{"formula": "tungsten telluride (WTe₂)", "case": "2D sheet", "xc": "PBEsol", "ionisation energy [eV]": 4.76}
{"formula": "ordered Ge₁.₅Si₁.₅N₄", "sg": "No. 5", "case": "uniaxial strain ε = +1.6% along [001]", "xc": "HSE03", "calculated Eg (direct) [eV]": 4.356}
{"formula": "BiSbSeTe₂", "case": "2D sheet, uniaxially strained in-plane by +3%, normal to a shortest lattice vector", "xc": "PBE", "calculated Eg [eV]": 0.51}
{"formula": "WMoGe2Si2", "sg": "Cm", "case": "-2% biaxial strain in the (010) plane", "xc": "revTPSS", "DOS near EF (about ±0.4 eV) [states/eV per atom]": 0.171}
{"formula": "Ca₂ZrSnO₆", "sg": "No. 123", "xc": "PBE", "V/N [Å³/atom]": 13.8}
{"formula": "Sr₂HfPbO₆", "sg": "No. 123", "xc": "PBE", "elastic modulus C44 [GPa]": 59.92, "Poisson's ratio (Voigt–Reuss–Hill average)": 0.265, "polycrystalline longitudinal sound velocity [km s⁻¹]": 5.679, "transverse wave speed cT in a polycrystalline solid [km s⁻¹]": 3.210, "Debye temperature from elastic wave velocities [K]": 432.1}
{"formula": "ordered TiVSi₁.₅Ge₀.₅", "sg": "No. 6", "case": "uniaxial strain ε = +2.4% along [100]", "xc": "r2SCAN", "maximum first-shell bond length around titanium [Å]": 2.823, "strain averaged over the two transverse directions [%]": -0.601}
{"formula": "InAl₂N₃", "sg": "No. 156", "case": "uniaxial strain ε = +1% along [112̄0]", "xc": "PET-OMat-S (machine-learned potential)", "remark": "without LO-TO splitting", "top zone-centre optical mode [1/cm]": 764}
{"formula": "ScInO₃", "sg": "No. 167", "xc": "PBEsol", "V/N [Å³/atom]": 12.3}
{"formula": "Sc₂NiFeO₆", "sg": "No. 146", "xc": "RPBE", "DOS near EF (about ±0.2 eV) [states/eV per atom]": 0.411, "spin polarization near the Fermi level [%]": 99.82, "maximum spin magnetic moment on a single atom [μ_B]": 3.203}
{"formula": "InAlO₃", "sg": "No. 160", "case": "biaxially strained by -1.5% in the (101̄0) plane", "xc": "PBE", "calculated Eg (direct) [eV]": 2.356}
{"formula": "Y₃Si₆N₁₁", "sg": "No. 100", "case": "biaxially strained by +1.5% in the (001) plane", "xc": "GFN1-xTB (tight binding)", "remark": "doubtful", "mh* (harmonic average over directions) [m₀]": 4.180}
{"formula": "ordered AlSb₀.₂₅As₀.₇₅", "sg": "No. 215", "case": "biaxially strained by +0.75% in the (001) plane", "xc": "MACE-MPA-0+D3(BJ) (machine-learned potential)", "frequency of the lowest Γ-point optical mode (negative values denote imaginary frequencies) [1/cm]": 84.51}
{"formula": "ordered W₀.₅Mo₀.₅Al₅", "sg": "No. 149", "case": "biaxially strained by -1% in the (0001) plane", "xc": "PBE", "DOS near EF (about ±0.4 eV) [states/eV per atom]": 0.183, "energy difference ΔE with respect to the unstrained lattice [meV atom⁻¹]": 2.860, "avg. in-plane stress (+ = tension) [GPa]": -2.889}
{"formula": "AlB5P6", "sg": "Pm", "xc": "rev-vdW-DF2", "average first-shell bond length around the P site [Å]": 2.000}
{"formula": "RbAgCuBr₄", "sg": "No. 131", "case": "biaxially strained by -2% in the (100) plane", "xc": "PBEsol", "DOS near EF (about ±0.4 eV) [states/eV per atom]": 0.191, "energy difference ΔE with respect to the unstrained lattice [meV atom⁻¹]": 2.404, "avg. in-plane stress (+ = tension) [GPa]": -0.547}
{"formula": "Y166 (YMn₆Sn₆)", "sg": "No. 191", "case": "uniaxial strain ε = -1.2% along [0001]", "xc": "SevenNet-l3i5 (machine-learned potential)", "energy difference ΔE with respect to the unstrained lattice [meV atom⁻¹]": 1.691, "tension-positive uniaxial stress [GPa]": -2.575}
{"formula": "MnRhPd₄", "sg": "No. 62", "xc": "PBE", "net magnetization [μ_B/atom]": 0.00}
{"formula": "LuNbO2Se2", "sg": "P-4m2", "case": "at 2 GPa", "xc": "LDA", "a-axis length [Å]": 3.482, "cell length c [Å]": 8.815, "ρ [g cm⁻³]": 7.112, "mean NN distance [Å]": 2.235, "minimum first-shell coordination distance d_min of Se [Å]": 2.417, "maximum first-shell bond length around selenium [Å]": 2.417}
{"formula": "SnHfSi2O8", "sg": "Pm", "case": "Pm order with 22% unlike pairs", "xc": "MACE-MPA-0 (machine-learned potential)", "V/N [Å³/atom]": 10.2}
{"formula": "NaYAsBr", "sg": "No. 160", "case": "at 2 GPa", "xc": "BLYP", "calculated Eg [eV]": 2.27}
{"formula": "MgGeZn₂O₄", "sg": "No. 156", "xc": "LDA", "V/N [Å³/atom]": 12.2}
{"formula": "GaSc₄Al₂N₇", "sg": "No. 107", "case": "biaxially strained by +2.25% in the (110) plane", "xc": "LAK", "mh* (harmonic average over directions) [m₀]": 0.403}
{"formula": "Cu₂Al₂HfSnO₈", "sg": "No. 44", "xc": "r2SCAN", "remark": "doubtful: two programs disagree under PBEsol", "cell length c [Å]": 8.983}
{"formula": "ordered ScIn₀.₅Al₀.₅O₃", "sg": "No. 146", "xc": "SevenNet-0 (machine-learned potential)", "GH [GPa]": 75.99, "Hill Young's modulus EH [GPa]": 199.2, "elastic modulus C11 [GPa]": 306.4, "elastic modulus C12 [GPa]": 151.4, "elastic modulus C13 [GPa]": 111.9, "elastic modulus C33 [GPa]": 236.8}
{"formula": "Cs₆Cr₂O₅", "sg": "No. 8", "case": "+1% axial strain along [100] at fixed cross-section", "xc": "PBE", "net magnetization [μ_B/atom]": 0.31}
{"formula": "Ga₂AlAs₃", "sg": "No. 156", "case": "(0001)-plane biaxial strain: +2.4%, cell clamped out of plane", "xc": "GW (G0W0 from PBE)", "calculated Eg [eV]": 0.69}
{"formula": "GaAlSb2", "sg": "P-4m2", "case": "-3% biaxial strain in the (001) plane", "xc": "HSE06@PBE", "calculated Eg [eV]": 0.84}
{"formula": "Mo3WS8", "case": "sheet, +1.6% biaxial strain in its plane", "xc": "LDA", "E_vac − E_CBM [eV]": 4.52}
{"formula": "CaAl2", "sg": "I4/mmm", "case": "on the lattice of CaCd2", "xc": "AM05", "frequency of the lowest Γ-point optical mode (negative values denote imaginary frequencies) [1/cm]": 139.3}
{"formula": "ordered Sn₀.₂Si₀.₈C", "sg": "No. 160", "case": "(0001)-plane biaxial strain: +3%, cell clamped out of plane", "xc": "PBEsol", "mean NN distance [Å]": 1.921, "minimum first-shell coordination distance d_min of Si [Å]": 1.867, "maximum first-shell bond length around silicon [Å]": 1.984}
{"formula": "cubic BTO", "sg": "No. 221", "case": "relaxed from Pmmm", "xc": "WC", "remark": "doubtful: it includes the strain energy of another functional's geometry", "ΔE (vs. Pm3̄m phase) [meV atom⁻¹]": 0.04}